DFT results

Within PBEsol, Si: silicon with 1 As and 3 Si added, in charge state +2, structure eb02e0 is found to have an energy change from the start of 0.50 eV.